low-density amorphous InGaZnO₄ (5.24 g/cm³), Ga atom (with a share of the trapped electrons; neighbours O at 1.90, 1.92 and 1.95 Å; nearest metal Zn at 2.55 Å; 1.58 Å from the defect) at an O vacancy (charge 0; the missing O was bonded to 1 Ga and 2 Zn; nearest metals Ga at 1.6 Å, Zn at 1.7 Å, Zn at 2.1 Å, Zn at 2.9 Å and Ga at 3.0 Å)
functional: r2SCAN
remark: such values missed their lab check; a learned potential made the glass; includes a lasting rearrangement of the glass; the sign means little, as η is near 1
⁷¹Ga QCC (C_Q): -14.6 MHz
EFG asymmetry parameter η: 0.97